Computed values

one Pt adatom at the triangular-microfaceted B step of the Al(111) surface by r2SCAN+rVV10 (remark: the adatom is metastable, as it's lower once it enters or rearranges the surface) => total-energy difference, adatom at the base of the step minus adatom on the terrace -1.191 eV
otherwise hydrogen-saturated 2×1 silicon (001) surface, band of the antisymmetric Si-C stretch of C bonded to four Si (mixed with the rock of SiH3 bonded to C; the higher in wavenumber of 2 such; 2 modes per cell) at the reacting site after the step Si2H6(g) → SiH3* + SiH3* (at the two atoms of one dimer (bare Si and bare C)), A_cell = 2.4 nm² by PBEsol (remark: not checked against measurements; the product may have lower forms) => absolute IR intensity A per cell (E-field perpendicular to the surface) 8.0 km/mol
structurally distorted (100)-oriented cubic TaN with a bare surface, F atom (bonded to C; one of 2 alike) of intact adsorbed CHF3, coverage 0.65 × 10¹⁴ cm⁻² by r2SCAN+rVV10 (remark: the thin slab distorts; the surface is metastable, as it has a lower form) => bonded F–C distance 1.32 Å, vertical distance above the highest heavy atom of the adsorbate-free surface 3.9 Å
interstitial H near the Ge(110)/GeO2 interface, 4.8 Å into the amorphous GeO2 from interface 2, bonded to 1 O at charge +1, bonded to 1 O at charge -1, Fermi level at the VBM of Ge, against H2 molecules by HISS (remark: one site in one model; its depth differs with its charge; not checked against measurements) => defect formation energy in charge state +1 -0.22 eV
amorphous Ga-Zn oxide (Ga:Zn = 5:1), Zn atom (bonded to 4 O; 3.67 Å from the defect) at interstitial H (charge -1; as H on metal; nearest metals Ga at 1.6 Å, Zn at 1.9 Å, Ga at 3.0 Å, Ga at 3.2 Å and Ga at 3.2 Å) by HSE06 on r2SCAN geometries (remark: such values missed their lab check; a learned potential made the glass; usually not the lowest form at this charge) => C_Q(⁶⁷Zn) 34.2 MHz
low-density amorphous structure of InGaZnO4 at 5.24 grams per cubic centimetre, O atom (neighbours Ga at 1.85 Å (which has 4 O), Zn at 1.96 Å (3 O), Ga at 1.97 Å (5 O); 3.08 Å from the defect) at an O vacancy holding one H (charge 0; as H on metal; the missing O was bonded to 2 In and 2 Zn; nearest metals In at 2.0 Å, Zn at 2.2 Å, Zn at 2.2 Å, In at 2.2 Å and Ga at 2.7 Å) by HSE06 on r2SCAN geometries (remark: a learned potential made the glass; it may ionize in a larger cell; this form is never the stable one in HSE06) => site-projected s spin magnetisation (PAW sphere) 0.008 electrons, p spin population ρ_p inside the atom's PAW sphere 0.060 electrons
interstitial H near the interface of amorphous Al2O3 on bixbyite In2O3(001), 2.1 Å into the bixbyite In2O3 from interface 1, bonded to 1 O at charge +1, bonded to 1 In at charge -1 by HISS (remark: one site in one model; not converged with the cell's size; its depth differs with its charge; the same calculation in HSE06 missed its lab check) => U_eff (q = 0) -3.41 eV
one P atom on free-standing monolayer 1H-WS2 with two S vacancies, one in each face and as close as they can be by rev-vdW-DF2 on r2SCAN+rVV10 geometries (remark: r2SCAN+rVV10 missed the one such barrier measured; bonds of the sheet break open; only between two bound sites, not for getting free; leaving the opening costs more; partly strain, at r2SCAN+rVV10's lattice constant) => through-sheet diffusion barrier measured from the landing position 2.49 eV
clean (-111) face of HfO2 in the monoclinic phase, N atom (in C8H24N4Ta; bonded to 2 C and Ta; N-C 1.45 to 1.46 Å, N-Ta 2.02 Å) of the adsorbed product of the step Ta(NMe2)5 → Ta(NMe2)4* + NMe2*, coverage 0.76 × 10¹⁴ cm⁻² by r2SCAN+rVV10 (remark: the product may have lower forms) => vertical distance above the highest heavy atom of the adsorbate-free surface 2.4 Å
gaseous PtHMe(cod), name: (1,5-cyclooctadiene)hydrido(methyl)platinum by ωB97M-V without VV10//ωB97X-D3(BJ) (remark: not checked against measurements) => mean static electronic polarizability ⟨α⟩ 20.7 Å^3
A-La2O3, N on the O site next to Si on the La site (N_O–Si_La), charge +2, at a 4-fold site of O, C1 symmetry, local vibrational mode: the 3rd highest of 5 by r²SCAN (remark: its lab check passed, but had no case like this) => isotopic shift Δν in the harmonic approximation (³⁰Si relative to ²⁸Si at the Si atom of the defect) -2.5 1/cm, Δω_harm (¹⁴N → ¹⁵N at the defect N) -3.6 1/cm, change in harmonic vibrational frequency on ¹⁸O labelling of one ¹⁶O lying 1.68 Å from the Si of the defect -16.0 1/cm
the product complex of the gas-phase ligand exchange RuHCl3 + BH3 → RuH2Cl2 + BH2Cl, singlet by ωB97X-D3(BJ) => Ru-Cl internuclear distance for the bond broken in going from reactants to products 2.52 Å, Mayer bond order of the Ru–Cl bond broken in the reaction 0.37, B-H internuclear distance for the bond broken in going from reactants to products 2.32 Å, Mayer bond order of the B–H bond broken in the reaction 0.06, Ru–H separation for the bond created by the reaction 1.58 Å, Ru-H Mayer bond order (bond formed by the reaction) 0.52
reaction Cu(P(CH3)3)(acac)* → Cu(CH3C(O)CHC(CH2)O)(P(CH3)3)* + H* on Al-terminated θ-CuAl2(001) precovered with 5.5 C2H5 per nm², 1.83 nm² cell, acac: acetylacetonate by RPBE//rev-vdW-DF2 (remark: the surface itself rearranges; an adsorbed state may be short-lived; it may split as it lands; the layer rearranges into a higher form than its reference, and a lower one may exist; the reactant is unbound in this method, so this means little) => activation energy from the adsorbed reactant 4.25 eV
amorphous In-Zn-O with In:Zn = 1:3, Zn atom (bonded to 4 O; 2.95 Å from the defect) at an O vacancy (charge +2; the missing O was bonded to 1 In and 4 Zn; nearest metals Zn at 2.0 Å, Zn at 2.1 Å, Zn at 2.3 Å, In at 2.4 Å and Zn at 3.0 Å) by HSE06 on r2SCAN geometries (remark: such values missed their lab check; a learned potential made the glass; includes a lasting rearrangement of the glass) => C_Q(⁶⁷Zn) 23.8 MHz
a-In–Ga–Zn–O with cation ratio In:Ga:Zn = 2:1:3, O atom (bonded to 3 In and 1 Zn; 2.59 Å from the defect) at interstitial H (charge -1; as H on metal; nearest metals In at 1.9 Å, In at 2.5 Å, In at 2.5 Å, Zn at 2.5 Å and Ga at 2.7 Å) by r²SCAN (remark: not checked against measurements; a learned potential made the glass; usually not the lowest form at this charge; without the cell's charged background, about 0.2 eV higher per unit of positive charge; with the core hole its sign may differ) => initial-state contribution to the O 1s binding energy shift from the average over O atoms in the defect-free film 0.14 eV, initial-state O 1s core-level shift (CLS) from the same atom's binding energy in the pristine structure -0.33 eV
the reactant complex of the gas-phase oxidative addition WCp2 + Cl2 → WCp2Cl2, triplet by PW6B95-D3(BJ)//ωB97X-D3(BJ) (remark: not checked against measurements; strong spin-orbit coupling is left out) => relative enthalpy ΔH at 298 K (isolated reactants taken as zero) -10.3 kJ mol⁻¹
outward hopping of atomic phosphorus at Si-terminated tetragonal MoSi2(112), P_sub → P_ads at 1.2 atoms nm⁻², minimum-energy sites, subsurface site taken within the first 2.15 Å by r2SCAN+rVV10 on rescaled rev-vdW-DF2 geometries (remark: not checked against measurements; a host atom moved far off its site; metastable, as a structure with a displaced host atom lies over 1 eV lower; the saddle leads to a state with a displaced host atom) => energy barrier for the entire pathway, neglecting zero-point vibrational energy 0.09 eV
GeSe glass, one He atom, at one cell's bottleneck, in a ring of 11 Ge and 5 Se atoms, centred 2.15 Å from the nearest atom of the undisturbed glass, closest contact He to Se 2.54 Å, at the transition state by r2SCAN+rVV10 (remark: a learned potential made the glass) => highest harmonic frequency of the guest (host atoms fixed) 510 1/cm, 2nd highest harmonic vibrational wavenumber of the guest in the rigid glass 330 1/cm
MgO, Ga on the Mg site next to Ti on the Mg site (Ga_Mg–Ti_Mg), charge -1, spin 1, about C2v symmetry, nucleus: Ti with 6 O at 2.16 to 2.28 Å, part of the defect and with the most spin by HSE06 (remark: not checked against measurements) => C_Q(⁴⁷Ti) -42.7 MHz, EFG asymmetry (V_xx − V_yy)/V_zz 0.63
adsorbed Pt monomer on ML 1T-ZrS2 by r2SCAN+rVV10 (remark: this method missed its lab check on metal adatoms) => ΔE_ads from the free atom (negative = exothermic) -4.977 eV
amorphous In-Ga-Zn oxide (In:Ga:Zn = 1:4:1), O atom (bonded to 2 In and 1 Ga; 3.01 Å from the defect) at interstitial H (charge +1; as a hydroxyl; nearest metals Ga at 2.4 Å, Ga at 2.6 Å, In at 2.6 Å, Zn at 2.8 Å and In at 3.3 Å) by HSE06 on r2SCAN geometries (remark: such values missed their lab check; a learned potential made the glass; includes a lasting rearrangement of the glass) => ¹⁷O quadrupole coupling constant (C_Q) 6.24 MHz
Ge(100)-(2×1), with one H on each dimer atom, surface Ge atom (bonded to 3 Ge, and to C of the adsorbate; level with the adsorbate-free surface's top heavy atom) beside the adsorbed product of the step Ge-H* + ZnEt2 → Ge-Et* + ZnHEt, coverage 0.78 per nm² by r2SCAN+rVV10 (remark: the product may have lower forms) => lower end of the Ge–Ge bond-length range 2.45 Å, longest Ge–Ge bond length 2.49 Å, length of the Ge-C bond to the adsorbed species 1.97 Å
α-cristobalite SiO2(101) with 4.9 single silanols per nm², band of the O-H stretch of weakly hydrogen-bonded OH bonded to Si (the lower in wavenumber of 2 such; 3 modes per cell) at the reacting site before the step O-SiMe3* + Al2Me6 → O-Al2Me5* + SiMe4 (earlier: SiMe3(NMe2) binds at O-H and loses NMe2 as HNMe2), 1.6 nm² cell by r2SCAN+rVV10 (remark: such values missed their lab check in r2SCAN+rVV10) => harmonic wavenumber of the lowest mode in the band 3689 1/cm, ω_harm (highest mode of the band) 3697 1/cm
ScF3(100) at its fivefold site, top Sc atom (originally bonded to 5 F) carrying 1 dmae (the surface has 1 F fewer; dmae = 2-dimethylaminoethoxide), 1.62 nm² cell by r2SCAN+rVV10 (remark: includes a rearrangement of the surface) => net Bader charge on the Sc atom 2.23 e, total Bader charge of the ligands -0.56 e, distance the Sc atom is displaced outwards 0.19 Å, shortest bond length between the Sc atom and the surface 2.02 Å, number of bonds still linking the Sc atom to the surface 4